First-principles data

compound & case & functional & remark & log10 of the upper limit to the rate constant in s⁻¹ at 300 °C in 100 Pa of N$_2$ \\
\hline
gas-phase reaction cyclo[C(O)CH2CHCHCHCHCHCH] → cyclo[C(O)CH2CHCHCHCHCCH] + H & - & a collision-limit estimate on ωB97M(2)//PBE0-D3(BJ) with Lindemann falloff & not checked against measurements; a species has a lower, rearranged form & -20.6 \\
gas-phase reaction OCHCHCO → CHCHO + CO & - & a collision-limit estimate on r2SCAN-D4//PBE0-D3(BJ) with Lindemann falloff & not checked against measurements; a species has a lower, rearranged form; the products need a change of spin & -13.6 \\
gas-phase reaction AlBr → Al + Br & - & a collision-limit estimate on PBE0-D3(BJ) with Lindemann falloff & not checked against measurements & -32.2 \\
gas-phase reaction MoOCl3 → MoOCl2 + Cl & - & a collision-limit estimate on PBE0-D3(BJ) with Lindemann falloff & not checked against measurements & -13.9 \\
the gas-phase reaction Ir(Me-amd)(CO)2 → Ir(Me-amd)(CO) + CO & Me-amd: N,N'-dimethylacetamidinate & a collision-limit estimate on CCSD(T)//PBE0-D3(BJ) with Lindemann falloff & not checked against measurements & -6.5 \\
gas-phase reaction Al(CH3CH(CH2)CH3)2(Me-amd) → Al(CH3CH(CH2)CH3)(Me-amd) + CH3CH(CH2)CH3 & Me-amd: N,N'-dimethylacetamidinate & a collision-limit estimate on CCSD(T)//PBE0-D3(BJ) with Lindemann falloff & not checked against measurements & -10.1 \\
gas-phase reaction Al(N(CH3)2)F2 → Al(N(CH3)2)F + F & - & a collision-limit estimate on CCSD(T)//PBE0-D3(BJ) with Lindemann falloff & not checked against measurements & -42.3 \\
gas-phase reaction Al(CH3)ClI → AlClI + CH3 & - & a collision-limit estimate on ωB97M-V//PBE0-D3(BJ) with Lindemann falloff & not checked against measurements & -14.4 \\
gas-phase reaction Sc(Me-amd)Cp2 → Sc(CH3)Cp2 + CH3NCNCH3 & Me-amd: N,N'-dimethylacetamidinate & transition-state theory on ωB97M-V//PBE0-D3(BJ) with Lindemann falloff & this method missed its lab check on main-group rates; the saddle lies below the separated products; a bond opens before this saddle, over an unknown barrier & -9.5 \\
gas-phase reaction MoOF2 → MoOF + F & - & a collision-limit estimate on r2SCAN-D4//PBE0-D3(BJ) with Lindemann falloff & not checked against measurements & -35.6 \\
gas-phase reaction CH3CH2CHCH2 → CH3CHCHCH2 + H & - & a collision-limit estimate on ωB97M-V//PBE0-D3(BJ) with Lindemann falloff & not checked against measurements & -14.8 \\
gas-phase reaction Ru(dmpd)2 → Ru(CH3C(CH2)CHC(CH2)CH2)(dmpd) + H & dmpd: 2,4-dimethylpentadienyl & a collision-limit estimate on PBE0-D3(BJ) with Lindemann falloff & not checked against measurements & -17.0 \\